## Y6InSi2 (Immm), V_In⁰
r²SCAN results
vacancy-induced change in total magnetic moment: -1.45 μB

## thallium carbodiimide (Tl2CN2) (P-1)
HSE06 results
computed E_g (direct): 2.44 eV

## koutekite (Cu5As2), (130) surface plane
r²SCAN results
surface energy per unit area: 0.76 J m-2

## LiYI4 (P2/m)
r²SCAN+D4 results
formation energy: -1.54 eV per atom

## LiHgAsO4 (Pnma)
optB86b-vdW results
atomic volume: 13.2 Å3/atom

## (01-13)-oriented HgBiP surface (P3m1)
r²SCAN+rVV10 results
surface energy per unit area: 0.46 J m-2

## CsBaI3 (Pnma)
r²SCAN+rVV10 results
mass per unit volume: 4.48 g/cm^3
decomposition energy (negative if stable): 25 meV atom⁻¹
cohesive energy per atom: 3.44 eV per atom
experiment: CsBaI3 (phase not stated): density 4.8 g/cm³ (single crystal, Eu-doped)

## Bi3In4S10 (P-1)
r²SCAN+rVV10 results
E_f(V_S) at the surface: 1.17 eV